First-principles data

vacant O site near the boundary between non-crystalline HfO₂ and non-crystalline SiO₂, 0.8 Å into the a-SiO₂ from interface 1
functional: HISS
remark: one site in one model; one charge is only metastable; the same calculation in HSE06 missed its lab check
transition level above valence band of amorphous HfO2 (0/-1): 7.40 eV

oxygen interstitial near the heterointerface of an amorphous HfO₂ film on amorphous Al₂O₃, layer: amorphous Al₂O₃, distance from interface 1: 1.7 Å, bonded atoms: 2 Al + 1 Hf (charge +2), 3 Al (charge -2)
functional: r2SCAN
remark: one site in one model; the glass itself may hold the carrier; the defect moves or rebonds away from this site; its depth differs with its charge; the same calculation in HSE06 missed its lab check
transition level above valence band of amorphous HfO2 (+2/+1): 0.15 eV
transition level above valence band of amorphous HfO2 (+1/0): 0.46 eV